compound  symmetry  system  functional  result  experiment
hexagonal CsMgCl3  -  (0001) biaxial strain, ε = -3.6%  PBE  unit-cell parameter a 7.179 Å; unit-cell parameter c 6.298 Å; density 3.114 g/cc; mean nearest-neighbour distance 2.728 Å; shortest bond length from Cs to its first coordination sphere 3.591 Å; distance from Cs to its farthest first-shell neighbor 3.834 Å  unstrained CsMgCl3 (hexagonal, CsNiCl3 type, P63/mmc): a = 7.269, c = 6.187 Å (single crystal, X-ray diffraction), density 3.07 g/cm³ (single crystal, directly measured density)
NiGa2O4  R3m  uniaxial strain ε = +0.75% along [0001]  PBE  atomic volume 10.6 Å3/atom  -
Sr3HfTiO7  I4mm  +2.4% biaxial strain in the (001) plane  r2SCAN  atomic volume 14.3 Å3/atom  -
Si6GeC5  P31m  +2% biaxial strain in the (0001) plane  LDA  calculated E_gap 1.36 eV  -
Li2ScYS4  C2/m  -  PBE  calculated E_gap 1.71 eV  -
SnGeSi6  R3m  +2.4% biaxial strain in the (0001) plane  GFN1-xTB (tight binding)  atomic volume 23.9 Å3/atom  -
CsPbFBr2  P4/mmm  -  LDA  atomic volume 32.3 Å3/atom  -
ordered Hf0.25Zr0.75O2  P-4m2  (001) biaxial strain, ε = -1.6%  PBE  electron band mass 0.93 mₑ  -